DFT results

Tl₂PbO₃ (Cmcm) / r2SCAN / hole mass (harmonic mean over directions) 0.295 m_e
AlGaP₂ (P3m1) / GLLB-SC / hole mass (harmonic mean over directions) 0.363 m_e
Hf3GeO8 (P2/m), at 3 GPa / mBJ / hole mass (harmonic mean over directions) 2.207 m_e
Pb₂HfTiO₆ (P4mm) / PBEsol / hole mass (harmonic mean over directions) 0.508 m_e / shear modulus (Hill average) 52.93 GPa / Young's modulus (Hill average) 139.8 GPa / elastic constant C11 266.7 GPa / elastic constant C12 92.08 GPa
GaAlB2N4 (Cm), -2% biaxial strain in the (100) plane / r2SCAN / hole mass (harmonic mean over directions) 0.732 m_e / energy relative to the unstrained cell 13.53 meV/atom / mean in-plane stress, positive in tension -13.05 GPa
TlGeI₃ (R3m), +1.6% uniaxial strain along [0001] / GLLB-SC / hole mass (harmonic mean over directions) 0.248 m_e
Ga₆NP₅ (C222), +1.2% biaxial strain in the (001) plane / PW91 / hole mass (harmonic mean over directions) 0.182 m_e
Mg2HgZn3S6 (P3m1) / r2SCAN / hole mass (harmonic mean over directions) 0.569 m_e
monoclinic YNbO₄ / PBEsol / hole mass (harmonic mean over directions) 1.787 m_e
Mg₂CdZnS₄ (Pm) / PBEsol / hole mass (harmonic mean over directions) 0.447 m_e / shear modulus (Hill average) 20.54 GPa / Young's modulus (Hill average) 55.60 GPa
PtNi₂TeO₆ (R3) / PBE (remark: doubtful) / hole mass (harmonic mean over directions) 2.303 m_e
In₂GaAlP₄ (I-4), +2% biaxial strain in the (100) plane, other dimensions held / PBEsol / hole mass (harmonic mean over directions) 0.203 m_e / energy relative to the unstrained cell 8.968 meV/atom / mean in-plane stress, positive in tension 3.103 GPa